Computed values

3C-SiC (F-43m), B_{C}-P_{Si} associate, 3C polytype, charge +1, spin 1/2, about Cs symmetry, nucleus: Si with 3 C at 1.89 Å and 1 B at 1.95 Å, 1.95 Å from the atom with the most spin by DFT-HSE06 (remark: probably depends on the cell's size; the isotropic part lacks core polarization) => isotropic part of the ²⁹Si hyperfine tensor 19.9 MHz, anisotropic HF interaction constant b for ²⁹Si (defined by A∥ = a + 2b) 0.55 MHz